With rigid-ion Morse (force field), we obtain for ordered Sr0.2Ca0.8O in C2/m, no. 12 a shear modulus (Hill average) of 59.34 GPa, a Young's modulus (Hill average) of 150.4 GPa, a Poisson's ratio (Hill average) of 0.268, a longitudinal speed of sound in a polycrystal of 6.993 km/s, a transverse speed of sound in a polycrystal of 3.939 km/s and an elastic Debye temperature of 538.3 K.
Calculations on Co3Pd in Pmmn, no. 59 with r2SCAN yield a volume of 12 Å³ per atom.
With HLE17, we obtain for ordered Cd0.25Zn0.75Pt in I4/mmm, no. 139 a density of states within about 0.2 eV of the Fermi level of 0.197 states/eV per atom.
Calculations on Ag2Cu3CoSn2 in Pm, no. 6 with PET-OMat-S (machine-learned potential) yield a lowest optical phonon at the zone centre (negative if imaginary) of 68.41 cm⁻¹.
Calculations on GaB4N3P2 in R3m, no. 160 with PBEsol yield a formation energy of -0.4 eV per atom.
Calculations on HgCd2SSe2 in Imm2, no. 44 with HSE06 yield a formation energy of -0.6 eV per atom.
With HSE06, we obtain for YGaO3 in Pm-3m, no. 221 (same cell size and shape as LaGaO3) a calculated smallest direct gap of 4.871 eV.
With TPSS, we obtain for MoPt4 in I4/m a density of states within about 0.2 eV of the Fermi level of 0.915 states/eV per atom.
With LDA, we obtain for YSeF in C2/m, no. 12 a calculated smallest direct gap of 2.265 eV.
With HSEsol, we obtain for C3H3BrN2O3 in P2_1/m, no. 11 (+1% equibiaxial strain in (100), other strain components zero) a calculated band gap of 4.3 eV.
Calculations on VAu in Pm-3m, no. 221 with LDA (remark: doubtful) yield a density of states within about 0.2 eV of the Fermi level of 1.235 states/eV per atom.
With PBEsol, we obtain for ScPd5As in P4/mmm, no. 123 an elastic constant C33 of 251.9 GPa, an elastic constant C44 of 73.91 GPa, a Poisson's ratio (Hill average) of 0.326, a longitudinal speed of sound in a polycrystal of 5.124 km/s, a transverse speed of sound in a polycrystal of 2.604 km/s and an elastic Debye temperature of 347.3 K.